Computed values

| formula | space group | system | functional | result |
|---|---|---|---|---|
| TiNb4C4 (titanium niobium carbide) | I4/m | under uniaxial strain of +2% in the [110] direction | vdW-DF-C09 | density of states within about 0.2 eV of the Fermi energy 0.490 states/eV per atom |
| CdSnS (cadmium tin sulfide) | P3m1 | +1.2% (0001) biaxial strain | mTASK | density of states within about 0.2 eV of the Fermi energy 0.275 states/eV per atom; mean Fermi speed 7.424 10⁵ m/s |
| Ba2Zn2GeSn | P-6m2 | under uniaxial strain of +1.5% in the [0001] direction | HSE06 | density of states within about 0.2 eV of the Fermi energy 0.185 states/eV per atom |
| VNbWRu3 intermetallic | P4mm | - | WC | density of states within about 0.2 eV of the Fermi energy 0.960 states/eV per atom |